Calculated properties

formula, system, theory, remark, initial-state Ga 2p core-level shift (CLS) in binding energy due to the defect for a single atom at 1.8 Å from its centre (lower in value of 2 inequivalent sites there) [eV], initial-state contribution to the defect-induced Ga 2p binding-energy shift ΔEB of an individual atom 1.8 Å from the defect center (algebraically higher of 2 distinct shifts at that distance) [eV], initial-state Ga 2p XPS shift produced by the defect at a single atomic site 1.9 Å from its center [eV], initial-state Si 2p XPS shift produced by the defect at a single atomic site 2.1 Å from its center [eV], initial-state O 1s XPS shift produced by the defect at a single atomic site 2.5 Å from its center [eV], initial-state O 1s XPS shift produced by the defect at a single atomic site 2.9 Å from its center [eV]
SiO2 on (1-100) GaN, "N vacancy (charge -1; 0.6 Å into the GaN from the interface; nearest its centre are Ga at 1.8 Å, Ga at 1.8 Å and Ga at 1.9 Å) in a stack", PBEsol on HSE06 geometries, atoms' shifts narrowly missed their lab check; one small model of the interface, -0.67, -0.56, -0.71, -0.83, -0.38, -0.51